DFT results

As2SeS2 (P21/c) was studied in r²SCAN+SOC (remark: The undoped crystal's own electrons and holes change the coefficient by 10 μV/K or more up to 10¹⁸ per cm³ at 900 K, and the second set's often at heavier doping and lower temperature too. Those values hang on the gap, and on giving electrons and holes the same relaxation time. r2SCAN usually makes a gap too narrow. HSE06 gives these bands a gap of 1.80 eV), where its undoped thermopower at 600 K with ∇T along the direction of best electrical conduction equals -696 uV/K, its undoped thermopower at 900 K with ∇T along the direction of best electrical conduction equals -513 uV/K, its S (undoped, second-best conducting axis, 600 K) equals 103 uV/K, its S (undoped, second-best conducting axis, 900 K) equals -59 uV/K, its S (undoped, third-best conducting axis, 600 K) equals 57 uV/K and its S (undoped, third-best conducting axis, 900 K) equals 6 uV/K.